Calculated properties

PET-OMat-S (machine-learned potential) run on EuAg2GeSi [I4mm, #107] finished: lowest optical phonon at the zone centre (negative if imaginary) = 83.44 cm⁻¹
HSE06 run on HfTiAsP [P63mc, #186] finished: lowest optical phonon at the zone centre (negative if imaginary) = 88.88 cm⁻¹
MACE-MPA-0 (machine-learned potential) run on UCo2Ni2In [Imm2, #44] finished: lowest optical phonon at the zone centre (negative if imaginary) = 30.54 cm⁻¹
MACE-MPA-0 (machine-learned potential) run on Lu3IrO6 [R-3] finished: lowest optical phonon at the zone centre (negative if imaginary) = 89.14 cm⁻¹
rVV10 run on CH3N3O2Se [P-1, #2] finished: lowest optical phonon at the zone centre (negative if imaginary) = 51.30 cm⁻¹
MACE-MPA-0 (machine-learned potential) run on Sn2ZrO4 [P42/mbc, #135] finished: lowest optical phonon at the zone centre (negative if imaginary) = 47.74 cm⁻¹
MACE-MPA-0 (machine-learned potential) run on Fe7GaAl4 [P-3m1, #164] finished: lowest optical phonon at the zone centre (negative if imaginary) = 96.31 cm⁻¹
PET-OMat-S (machine-learned potential) run on Nb4V2Mo3 [P-3m1, #164] finished: lowest optical phonon at the zone centre (negative if imaginary) = 109.4 cm⁻¹
PBEsol run on Cd6Si2NF [Fm-3m, #225] finished: lowest optical phonon at the zone centre (negative if imaginary) = -88.86 cm⁻¹
SevenNet-l3i5 (machine-learned potential) run on ScPt6Ga [P4/mmm, #123] finished: lowest optical phonon at the zone centre (negative if imaginary) = 66.93 cm⁻¹
PBEsol run on SrZn2Te3 [P-3m1, #164] finished: lowest optical phonon at the zone centre (negative if imaginary) = -64.69 cm⁻¹, reflectance at 589 nm = 40.82 %, refractive index at 589 nm = 4.194, extinction coefficient at 589 nm = 1.171, refractive index at 193 nm = 0.961, extinction coefficient at 193 nm = 1.921
PET-OMAD-S (machine-learned potential) run on Na2ScH5 [P4/mmm, #123] finished: lowest optical phonon at the zone centre (negative if imaginary) = -423.5 cm⁻¹
PET-OMat-S (machine-learned potential) run on Mg4La4CdHg3In4 [P-43m, #215] finished: lowest optical phonon at the zone centre (negative if imaginary) = 30.21 cm⁻¹
HSE06+D3(BJ) run on C8H18N2O4 [C2/m], at 3 GPa finished: lowest optical phonon at the zone centre (negative if imaginary) = -119.4 cm⁻¹
SevenNet-0 (machine-learned potential) run on VCo3Se6 [R-3, #148] finished: lowest optical phonon at the zone centre (negative if imaginary) = 81.81 cm⁻¹
PET-OMAD-S (machine-learned potential) run on Ga8AsP3Sb4 [C2, #5] finished: lowest optical phonon at the zone centre (negative if imaginary) = 52.44 cm⁻¹